Calculated properties

r2SCAN+D4 gives Li2YBiTe (R-3m, no. 166) a magnetic moment of 0.00 μB/atom. HSE06+D3 gives ordered MgTe0.2Se0.8 (R3m, no. 160) a calculated smallest direct gap of 2.34 eV, a calculated E_g (with SOC) of 1.21 eV, a mass density of 4.60 g cm⁻³ and a decomposition energy ΔE_d (compound minus competing phases) of 23 meV atom⁻¹. r2SCAN+rVV10 gives Mn(NO3)2 (Pa-3, no. 205) a mass density of 2.73 g cm⁻³, a decomposition energy ΔE_d (compound minus competing phases) of 115 meV atom⁻¹ and a cohesive energy per atom of 4.08 eV/atom. In experiments on Mn(NO3)2 (phase not stated), the density is 2.2 g/cm³. r²SCAN predicts that Cu2FeGaO4 (P2/m, no. 10) has a η_OER of 0.50 V, a free energy change from *OH to *O of 1.47 eV, a ΔG(*OH) of 0.95 eV and an absolute difference between 1.6 eV and the free energy change of the OH-to-O step of 0.13 eV. r²SCAN gives BeS (P42/mnm) an E_form of -1.17 eV/atom. As measured, BeS (F-43m) has a formation enthalpy of -234 kJ/mol, or -1.213 eV/atom (298 K). r²SCAN gives TiRu4Si3 (Im-3m, no. 229) a modulus of rigidity of 150 GPa and an E-modulus of 381 GPa. DD-RSH-CAM with spin-orbit coupling gives GaIrO3 (R-3, no. 148) a calculated energy band gap of 2.93 eV. r²SCAN predicts that Ca3Y2GeS4 (C2/m, no. 12) has a magnetic moment of 0.00 μB/atom. r²SCAN predicts that NiGe2 (P4/mbm, no. 127) has a mass density of 7.55 g cm⁻³, a decomposition energy ΔE_d (compound minus competing phases) of 74 meV atom⁻¹, a cohesive energy per atom of 4.23 eV/atom and a DOS at E_F of 0.39 per eV per atom. HSE06 predicts that Ba3InAs3 (Pnma) has a calculated energy band gap of 1.07 eV. HSE06 predicts that sillenite Bi12TiO20 has a calculated smallest direct gap of 3.94 eV. r2SCAN+D4 predicts that TaWSe4 (P2/m) has a K_0 of 40 GPa. HSE06 predicts that 2H delafossite AgAlO2 has a calculated smallest direct gap of 4.09 eV, a calculated E_g (with SOC) of 2.87 eV, a mass density of 6.28 g cm⁻³ and a decomposition energy ΔE_d (compound minus competing phases) of -32 meV atom⁻¹. In experiments on AgAlO2 (β, cristobalite type), the band gap is 2.95 eV. HSEsol predicts that Cu16Cd8ThSi7Te32 (P-42m) has a mass density of 5.99 g cm⁻³ and a decomposition energy ΔE_d (compound minus competing phases) of 36 meV atom⁻¹. PBEsol predicts that Na3Ga3(TeO6)(AsO4)2(10-10) (P321, no. 150) has a VBM depth below vacuum of 7.09 eV. SCAN gives Ti3VO6 (R3, no. 146) a mass density of 4.70 g cm⁻³ and a DOS at E_F of 0.17 per eV per atom. r2SCAN+U gives Li2Ni7O8 (P-3m1) (remark: the magnetic order is undecided) a largest atom-resolved magnetic moment of 1.67 μB, a μ_0M_s of 0.15 T and an energy gain of the FM state over the most stable alternative spin configuration of -91 meV per magnetic atom. r²SCAN predicts that Mg2Ti3Pd17Au6 (P4/mmm, no. 123) has a K_0 of 167 GPa. r2SCAN+rVV10 gives KNaMgSnSe4 (P-42c, no. 112) a mass density of 4.17 g cm⁻³, a decomposition energy ΔE_d (compound minus competing phases) of 25 meV atom⁻¹ and a cohesive energy per atom of 3.38 eV/atom. PBEsol gives Mg17Ta8N24 (C2/m) a magnetic moment of 0.00 μB/atom. r²SCAN predicts that Th7CoCu3Si9 (P-6, no. 174) has an E_form of -0.58 eV/atom. HSEsol gives KCu15Ga16Te32 (P-4, no. 81) an E_form of -0.40 eV/atom. r²SCAN gives Ti3Au4C2 (R-3m, no. 166) a magnetic moment of 0.00 μB/atom. r²SCAN gives Zr4Nb2C5As (P63/mmc, no. 194) (rich: C) a surface formation energy of the most favourable termination of the easiest face at the C-rich extreme of 1.31 J/m2 and a WF of the most easily formed facet in its most stable termination at the carbon-rich chemical potential limit of 5.53 eV. r²SCAN predicts that NiAl3 (Cmcm, no. 63) has a calculated energy band gap of 0.00 eV. Experimentally, NiAl3 (Pnma) has a band gap of 0 eV (metallic, no gap). r²SCAN predicts that a neutral missing magnesium atom in Mg5Tl2In12Si5As4P20 (I-42m, no. 121) (under magnesium-rich conditions) has a defect formation energy of 4.20 eV. r²SCAN predicts that Zr5CTe3 (C2/m) has a calculated energy band gap of 0.00 eV. HSEsol gives scheelite-type HfSiO4 a magnetic moment of 0.00 μB/atom. r²SCAN gives BaTa7Ru4 (P4/nmm) an E_form of -0.17 eV/atom. r²SCAN gives CaGa2Si2(0001) (P-3m1, no. 164) a surface formation energy of 0.46 J/m2. r²SCAN predicts that HoNi5Si3 (Pnma, no. 62) has a volume per atom of 12.7 Å³ per atom. r²SCAN gives Ac4C9 (I-43d, no. 220) a mass density of 7.47 g cm⁻³, a decomposition energy ΔE_d (compound minus competing phases) of 27 meV atom⁻¹ and a cohesive energy per atom of 6.57 eV/atom.